Rb$_{3}$TaSe$_{4}$ [Pmn2$_{1}$]
functional: r2SCAN+rVV10
magnetization M: 0.00 μB/atom

LiBaBeO(BO$_{3}$) [P31c]
functional: r2SCAN meta-GGA
magnetization M: 0.00 μB/atom

Er$_{3}$Pt [Pnma]
functional: r2SCAN meta-GGA
remark: 4f moments left out; the magnetic order is undecided
magnetization M: 0.11 μB/atom

InSn$_{2}$Te$_{2}$I [Cmcm]
functional: r2SCAN+rVV10
magnetization M: 0.00 μB/atom

LaSbTe [P4/nmm]
functional: DFT-LDA
magnetization M: 0.00 μB/atom

zinc orthosilicate-V [Imma]
functional: r2SCAN meta-GGA
magnetization M: 0.00 μB/atom

KZr8Ge8Sb4Te4 [Cmmm]
functional: r2SCAN+rVV10
magnetization M: 0.00 μB/atom

In8Ga24BiP31 [R3m]
functional: r2SCANh
magnetization M: 0.00 μB/atom

Cu$_{2}$CdSiS$_{4}$ [C2/m]
functional: r2SCAN+rVV10
magnetization M: 0.00 μB/atom

Rb$_{5}$Ba$_{3}$WSb$_{3}$O$_{16}$ [P1]
functional: r2SCAN meta-GGA
magnetization M: 0.00 μB/atom

CrVO$_{3}$ [R3c]
functional: HSE06 hybrid DFT
magnetization M: 0.00 μB/atom

InGa$_{2}$F$_{9}$ [P321]
functional: r2SCAN meta-GGA
magnetization M: 0.00 μB/atom

MnTa$_{2}$F$_{12}$ [R-3]
functional: optB86b-vdW
remark: the magnetic order is undecided
magnetization M: 0.33 μB/atom

Ca2Ag2Bi2Ge2(OH)2S7 [P21/m]
functional: r2SCAN+rVV10
magnetization M: 0.00 μB/atom

Ti$_{2}$Mo$_{3}$ [R-3m]
functional: r2SCAN meta-GGA
magnetization M: 0.00 μB/atom

Na$_{2}$NbSe$_{2}$ [R3m]
functional: r2SCAN+rVV10
magnetization M: 0.00 μB/atom

TaNbC2 [P63/mmc]
functional: DFT (PBEsol)
magnetization M: 0.00 μB/atom

Nb5Sb9Se20 [P1]
functional: r2SCAN+D4
remark: the magnetic order is undecided
magnetization M: 0.06 μB/atom

CaPbMgTeO$_{6}$ [P2$_{1}$]
functional: r2SCAN+rVV10
magnetization M: 0.00 μB/atom

TlAg$_{7}$Bi$_{8}$F$_{32}$ [P4/mmm]
functional: r2SCAN0
magnetization M: 0.00 μB/atom

Mg$_{3}$Pt$_{3}$Au$_{2}$Be [P-62m]
functional: r2SCAN meta-GGA
magnetization M: 0.00 μB/atom

CaMg3Pt2Ga2 [P3m1]
functional: DFT (PBEsol)
magnetization M: 0.00 μB/atom

ZnSc$_{2}$Ga$_{2}$O$_{7}$ [P3m1]
functional: r2SCAN meta-GGA
magnetization M: 0.00 μB/atom

Ta$_{14}$N$_{14}$H [P-6]
functional: r2SCAN meta-GGA
magnetization M: 0.00 μB/atom